Crystal, Symmetry, Case, Functional, Result
HfZrO4, Pc, (001)-plane biaxial strain: +1.5%, DFT-PBE, longest center-to-vertex distance in the Zr coordination polyhedron 2.317 Å; out-of-plane strain normal to (001) -1.294 %
ZrO2, Pca21, uniaxial [001] strain of +1.5%, DFT-PBE, longest center-to-vertex distance in the Zr coordination polyhedron 2.311 Å; avg. transverse strain ε_T -0.339 %
ZrTiSe4, P2/m, +1.2% biaxial strain in the (100) plane, r²SCAN+D3(BJ), longest center-to-vertex distance in the Zr coordination polyhedron 2.680 Å; out-of-plane strain normal to (100) -0.645 %
Zr2HfTiO8, P1, +0.5% biaxial strain in the (100) plane, DFT (LDA), longest center-to-vertex distance in the Zr coordination polyhedron 2.232 Å; out-of-plane strain normal to (100) -0.346 %
Hf3ZrO8, Pmm2, (100)-plane biaxial strain: +1.5%, DFT-PBEsol, longest center-to-vertex distance in the Zr coordination polyhedron 2.083 Å; out-of-plane strain normal to (100) -1.149 %